DFT results

Compound  Space group  Theory  Compression modulus [GPa]
ZnBe2S3  Cmc21, #36  r2SCAN+rVV10  92